First-principles data

formula; space group; case; theory; remark; result
monoclinic (P21/c) HfO2 with Sc on 12.5% of the cation sites and compensating vacancies on 3.12% of the O sites; -; clamped to the polar phase's (111) plane at +2% biaxial strain, in its own lowest orientation, one quasi-random Hf28Sc4O62 cell; r2SCAN+rVV10; not checked against measurements; "mean static permittivity (at fixed strain) 18.0; static permittivity normal to the film (at fixed strain, with its long axis at about 55° to the film's normal, its twofold axis at about 55° to the film's normal and the normal within its obtuse angle) 19.2; mean optical permittivity 4.64; lowest principal static permittivity (at fixed strain) 15.5; middle principal static permittivity (at fixed strain) 19.1; highest principal static permittivity (at fixed strain) 19.3"
amorphous Ga-Zn mixed oxide with a molar Ga-to-Zn ratio of 1:5; -; "O atom (bonded to 1 Ga and 2 Zn; 3.85 Å from the defect) at an O vacancy holding one H (charge -1; as H on metal; the missing O was bonded to 4 Zn; nearest metals Zn at 1.7 Å, Zn at 2.1 Å, Zn at 2.2 Å, Zn at 2.7 Å and Ga at 3.1 Å)"; HSE06 on r2SCAN geometries; "such values missed their lab check; a learned potential made the glass; it may ionize in a larger cell; metals trap two of the electrons, and in HSE06 such forms are almost never as stable as charge +1"; quadrupole coupling C_Q of ¹⁷O 4.55 MHz
m-HfO₂(010) between two W(110) contacts (5.6 extra O/nm²); -; "O atom (bonded to 2 Hf at 1.99 Å with an angle of 109°; 2.0 Å from the defect's centre; 1.8 Å into the monoclinic HfO2(010) from the electrode's outer plane) at a W vacancy (in the electrode's outer plane) in a stack"; r2SCAN ΔSCF; "atoms' shifts narrowly missed their lab check; one small model of the interface; the shift's zero is unsure by a few tenths of an eV"; core-level O 1s binding-energy shift (relative to the mean line 3 to 5.5 Å from the metal in the monoclinic HfO2(010) without the defect) -0.84 eV
Cl-passivated Si(100)-2×1 with each dimer atom bonded to one Cl; -; reaction Cl* + AsH3 → AsH2* + HCl, cell footprint 1.18 nm²; rev-vdW-DF2//r2SCAN+rVV10; not checked against measurements; reaction energy (from the separated reactants to the separated products) 0.29 eV
Al(CH₃CH(CH₂)CH₃)/NiAl(110) (Al/Ni-terminated); -; -; rev-vdW-DF2; -; "net Bader charge on the adsorbate 0.83 e; work function change on adsorption (one adsorbate per 0.94 nm²) -0.51 eV; highest harmonic wavenumber of the adsorbate 3001 cm-1"
bare monoclinic HfO2(-111); -; "surface Hf atom (bonded to 6 O, and to 2 F of the adsorbate; 1.3 Å below the adsorbate-free surface's top heavy atom) beside the adsorbed product of the step MoF6 → MoF5* + F*, coverage 0.76 per nm²"; PBEsol ΔSCF on r2SCAN+rVV10 geometries; "its lab check passed, but had no case like this; the product may have lower forms; less sure for a transition metal in a compound"; core-level Hf 4f7/2 binding-energy shift (relative to the substrate's own line) 0.25 eV
amorphous In-Ga-Zn oxide (In:Ga:Zn = 1:3:2); -; "H atom (neighbours Ga at 1.55 Å (which has 3 O); nearest O at 2.49 and 2.52 Å) at an O vacancy holding one H (charge -1; as H on metal; the missing O was bonded to 2 Ga and 1 Zn; nearest metals Zn at 1.2 Å, Ga at 1.8 Å, Ga at 2.2 Å, Zn at 3.1 Å and Zn at 3.6 Å)"; r2SCAN; "such values missed their lab check, which had only other elements; a learned potential made the glass; metals trap two of the electrons, and in HSE06 such forms are almost never as stable as charge +1; includes a lasting rearrangement of the glass"; "quadrupole coupling C_Q of ²H 0.076 MHz; field-gradient asymmetry η 0.09"
8-cation-layer α-Al₂O₃(01-12) slab (corundum, R-3c) in vacuum; -; indexed on a 4.8 × 4.8 × 13.0 Å cell, 2×2 cell, bare, doped with 1 Y for Al per 97 Å² cell, dopants in the middle layers; r2SCAN+rVV10; not checked against measurements; "solution energy (taking up bixbyite Y2O3 and giving off corundum) 2.515 eV per Y; magnitude of the change on doping in the vacuum-level step 0.20 eV"
AbA-BcB-AbA-stacked 3-layer MoSe₂; -; stacking order: bottom → top, anions: uppercase, doping: symmetric dual gate, carrier temperature: 300 K, geometry: fixed, step: top vacuum − bottom vacuum, each extrapolated to midway between the outermost atoms; LDA; the same calculation in r2SCAN+rVV10 missed its lab check; "electrostatic potential step with 3×10¹³ holes per cm² 0.0 mV; electrostatic potential step with 1×10¹³ holes per cm² 0.0 mV; electrostatic potential step with 0.3×10¹³ holes per cm² 0.0 mV; electrostatic potential step with no carriers 0.0 mV; electrostatic potential step with 0.3×10¹³ electrons per cm² 0.0 mV; electrostatic potential step with 1×10¹³ electrons per cm² 0.0 mV"
VN (vanadium nitride); P-6m2; migration of the aluminum interstitial; r2SCAN; -; "Bader charge of Al (in the lowest state) 1.84 e; magnetic moment of Al (in the lowest state) 0.0 μB; relaxation volume (in the lowest state) 15.6 Å³; shortest Al-N distance (in the lowest state) 1.73 Å; shortest Al-V distance (in the lowest state) 2.22 Å"
Sc–N bond cleavage in Sc(OH)₂(H₂O)-NHSc(OH)₂(H₂O) (a cluster model of ScN) by OH⁻ in aqueous solution; -; 3 extra explicit H2O, [etchant] = 1 M, hydrolysis pathway; r2SCAN-D4/SMD//B3LYP-D4; "this method missed its lab check; the metal has fewer neighbors than in many solids, so may react far more easily than its film; the metal may hold too few waters; ωB97M-V's barriers on metals are below measured ones; forms with a further bridge, which can be much lower, were left out"; "Gibbs energy barrier at 25 °C (largest rise from the reactants or any minimum reached first) 33.9 kJ/mol; log10 of the Eyring rate per bond in s⁻¹ (25 °C, 1 mol/L of etchant) 6.9"
free pair of neutral helium and lithium atoms; -; lowest electronic state found, relative to the separated-atom limit; scalar-relativistic MP2; not checked against measurements; "interaction energy (0.25 Å apart) 138.1 eV; interaction energy (0.3 Å apart) 102.3 eV; interaction energy (0.35 Å apart) 78.03 eV; interaction energy (0.4 Å apart) 60.45 eV; interaction energy (0.45 Å apart) 47.17 eV; interaction energy (0.5 Å apart) 36.93 eV"
LuIr2; Fd-3m; r2SCAN structure; HSE06; -; mean Fermi velocity 4.07 ×10⁵ m/s
cleavage of the Sn–O bond by H₃PO₄ in water for the Sn(OH)₃-OSn(OH)₃ cluster model of SnO₂; -; pathway with the entering group first bound to the metal, at 1 M etchant with 3 more explicit waters; ωB97M-V/SMD//B3LYP-D4; "this method missed its lab check; rough, as its top isn't a saddle; the metal has fewer neighbors than in many solids, so may react far more easily than its film; the metal may hold too few waters; ωB97M-V's barriers on metals are below measured ones; forms with a further bridge, which can be much lower, were left out"; "Gibbs energy barrier at 25 °C (largest rise from the reactants or any minimum reached first) 49.1 kJ/mol; log10 of the Eyring rate per bond in s⁻¹ (25 °C, 1 mol/L of etchant) 4.2"
chlorine-on-oxygen substitutional defect in amorphous indium-gallium-zinc oxide (In:Ga:Zn molar ratio of 4:1:1); -; E_F at the conduction band edge, referenced to half the total energies of Cl₂ and O₂; HISS; "a learned potential made the glass; not checked against measurements; some sites trap no further electrons"; standard deviation over sites of the formation energy (charge +1) 0.52 eV
C49 hafnium disilicide; -; -; HSE06; not checked against measurements; "Fermi surface area summed over both spins 13.7 Å⁻²; mean Fermi velocity 7.95 ×10⁵ m/s; density of states at the Fermi level 0.191 states/(eV atom)"
4H-SiC:Ge (P63mc, [Ge] = 3.0×10²¹ cm⁻³, 6.25% of Si sites); -; neutral impurity under periodic boundary conditions, hexagonal-layer site surrounded by 4 C, site-symmetry group 3m, cell held at the undoped r2SCAN lattice, without spin-orbit coupling; LAK on r2SCAN geometries; "the same calculation in HSE06 missed its lab check; another form is close in energy, and other methods may prefer it; other states lie between the host-like edges"; calculated change in the band gap on doping (between the host-like band edges) 0.030 eV
clean Mo(110) surface; -; "reaction [C4H9S]* + MoCl5 → Cl* + [C4H9S]MoCl4* at a full inhibitor layer of butanethiol (bound by BuSH → C4H9S* + ½ H2; 5.9 per nm²), 1.54 nm² supercell, gas pressure 10 Pa"; transition-state theory on optB88-vdW//r2SCAN+rVV10; "not checked against measurements; each molecule is taken to wait as the bound ion; from a constrained structure, not a true saddle; the adsorbed precursor is ionized, so this holds only at about one per cell; the product can fall back, so it assumes a further step that takes 1 s; the rate leaves out the wait in a deeper state, so may be far too fast; the top may be a constrained point on the way into the layer; with estimated vibrations"; "log10 of the net rate per site in s⁻¹, ignoring competing reactions (250 °C) -17.5; log10 of the net rate per site in s⁻¹, ignoring competing reactions (400 °C) -13.3; log10 of the net rate per site in s⁻¹, ignoring competing reactions (550 °C) -12.7"
aqueous hydrolysis of the silicon–nitrogen bond by H2O in silicon nitride modeled as the Si(NH₂)₂F-NHSiH₃ cluster; -; 1 further explicit water, in pure water, associative path; r2SCAN-D4/SMD//B3LYP-D4; this method missed its lab check; "Gibbs energy of the reactant complex relative to the separated reactants (25 °C) 12.5 kJ/mol; Gibbs energy of the first transition state relative to the separated reactants (Si-O forms and 2 H transfers, 25 °C) 55.2 kJ/mol; Gibbs energy of the first intermediate relative to the separated reactants (adduct, 25 °C) -34.8 kJ/mol; Gibbs energy of the second intermediate relative to the separated reactants (adduct, 25 °C) 25.7 kJ/mol; Gibbs energy of the third intermediate relative to the separated reactants (adduct, 25 °C) 13.2 kJ/mol; Gibbs energy of the fourth transition state relative to the separated reactants (Si-N breaks, 25 °C) 22.2 kJ/mol"
α-cristobalite SiO2(101) with 2.4 OSiMe3 and 2.4 OH per nm²; -; "surface Si atom (bonded to O and 2 C, and to O of the adsorbate; 1.3 Å below the adsorbate-free surface's top heavy atom) beside reacted HCOOH (turned into C2H5O2 (with CH3 from the slab, on Si)), coverage 0.61 per nm²"; HSE06 ΔSCF on r2SCAN+rVV10 geometries; "its lab check passed, but had no case like this; one of several forms of this termination; other products may be lower"; "core-level Si 2p3/2 binding energy (from the vacuum level of the adsorbate-free surface, calibrated to one measured line) 106.57 eV; core-level Si 2p3/2 binding-energy shift (relative to the substrate's own line) -1.29 eV"
the gas-phase dissociation SnCl3(OH)⁺ → SnCl3 + OH⁺; -; -; ωB97M-V//ωB97X-D3(BJ); not checked against measurements; dissociation energy at 0 K 5.49 eV
polar orthorhombic (Pca21) ZrO2 with Ge on 6.25% of the cation sites; -; (111) film at 0% biaxial strain, one quasi-random Zr30Ge2O64 cell, uniform polarization reversal with oxygen crossing the cation planes, through Pbcm; LDA; not checked against measurements; "switching barrier 142.4 meV per formula unit; energy of the reversed state relative to the start, with the dopants left in place 0.4 meV per formula unit; spontaneous polarization (half the charge switched along c) 75.2 μC/cm²"
amorphous In-Ga oxide (In:Ga = 1:1); -; "Ga atom (neighbours O at 1.84, 1.88, 1.91 and 1.93 Å; nearest metal Ga at 2.95 Å; 2.35 Å from the defect) at an O vacancy (charge +2; the missing O was bonded to 1 In and 2 Ga; nearest metals Ga at 2.3 Å, Ga at 2.3 Å, Ga at 2.6 Å, Ga at 2.8 Å and In at 3.1 Å)"; HSE06 ΔSCF on r2SCAN geometries; "not checked against measurements; a learned potential made the glass; without the cell's charged background, about 0.2 eV higher per unit of positive charge"; core-level Ga 2p binding-energy shift (relative to its element's mean in the defect-free film) 0.61 eV
gaseous Ga(acac)3⁻; -; doublet, anion of: tris(acetylacetonato)gallium; ωB97X-D3(BJ); -; zero-point energy 9.179 eV